{"compound": "Ru3Nb2Y", "space_group": "P4/mmm", "system": "(110) slab, 8.9 Å thick layer", "method": "HSE06", "electron work function [eV]": 4.1}
{"compound": "AgAu2SrGe", "system": "slab cut parallel to the (010) plane, ~9 Å slab cut parallel to {100} of the tetragonal parent structure, with Sn occupying the outermost Ge sites", "method": "HSE06", "electron work function [eV]": 3.7}